DFT results

Within r2SCAN meta-GGA, an O atom (neighbours Ga at 1.82 Å (which has 4 O), Zn at 1.91 Å (4 O), In at 2.27 Å (6 O); 1.47 Å from the defect) at an O vacancy (charge +2; the missing O was bonded to 1 In and 2 Ga; nearest metals Ga at 1.9 Å, Ga at 2.2 Å, In at 2.3 Å, Zn at 2.8 Å and Zn at 2.9 Å) in amorphous InGaZnO4 (remark: not checked against measurements; a learned potential made the glass; without the cell's charged background, about 0.2 eV higher per unit of positive charge; with the core hole its sign may differ) is found to have an initial-state O 1s binding energy relative to the average for oxygen in the defect-free film of 0.42 eV and an initial-state O 1s core-level binding energy shift relative to the same atom in the defect-free structure of 1.15 eV. Within r2SCAN meta-GGA, an O atom (bonded to 3 In; 2.83 Å from the defect) at an O vacancy (charge 0; the missing O was bonded to 3 In and 1 Zn; nearest metals In at 1.8 Å, Zn at 2.4 Å, In at 2.6 Å, In at 2.7 Å and In at 3.0 Å) in In-Zn-O in the amorphous phase (In:Zn at. ratio 5:1) (remark: not checked against measurements; a learned potential made the glass; it may ionize in a larger cell; with the core hole its sign may differ) is found to have an initial-state O 1s binding energy relative to the average for oxygen in the defect-free film of 0.22 eV and an initial-state O 1s core-level binding energy shift relative to the same atom in the defect-free structure of 0.28 eV. An O atom (bonded to 1 In, 1 Ga and 2 Zn; 2.68 Å from the defect) at an O vacancy holding one H (charge -1; as H on metal; the missing O was bonded to 1 In and 2 Zn; nearest metals Zn at 1.6 Å, Zn at 1.9 Å, In at 2.0 Å, Zn at 3.0 Å and Zn at 3.1 Å) in amorphous phase of In-Ga-Zn-O with 1:1:2 cation stoichiometry was studied in r2SCAN meta-GGA (remark: not checked against measurements; a learned potential made the glass; it may ionize in a larger cell; metals trap two of the electrons, and in HSE06 such forms are almost never as stable as charge +1; without the cell's charged background, about 0.2 eV higher per unit of positive charge; with the core hole its sign may differ), where its initial-state O 1s binding energy relative to the average for oxygen in the defect-free film equals 0.07 eV and its initial-state O 1s core-level binding energy shift relative to the same atom in the defect-free structure equals -0.08 eV. Within r2SCAN meta-GGA, an O atom (bonded to 2 In and 2 Zn; to 3 In and 1 Zn without the defect; 2.55 Å from the defect) at interstitial H (charge -1; as H on metal; nearest metals In at 1.8 Å, Zn at 1.8 Å, In at 3.0 Å, Zn at 3.1 Å and Zn at 3.2 Å) in amorphous In-Ga-Zn oxide (In:Ga:Zn = 2:1:2) (remark: not checked against measurements; a learned potential made the glass; usually not the lowest form at this charge; without the cell's charged background, about 0.2 eV higher per unit of positive charge; with the core hole its sign may differ) is found to have an initial-state O 1s binding energy relative to the average for oxygen in the defect-free film of -0.01 eV and an initial-state O 1s core-level binding energy shift relative to the same atom in the defect-free structure of 0.15 eV. Within r2SCAN meta-GGA, an O atom (bonded to 3 Ga; 3.89 Å from the defect) at an O vacancy (charge +2; the missing O was bonded to 2 Ga; nearest metals Ga at 2.4 Å, Ga at 2.7 Å, Ga at 3.0 Å, Ga at 3.3 Å and Ga at 3.5 Å) in amorphous Ga2O3 (remark: not checked against measurements; a learned potential made the glass; without the cell's charged background, about 0.2 eV higher per unit of positive charge; with the core hole its sign may differ) is found to have an initial-state O 1s binding energy relative to the average for oxygen in the defect-free film of 0.29 eV and an initial-state O 1s core-level binding energy shift relative to the same atom in the defect-free structure of 0.23 eV.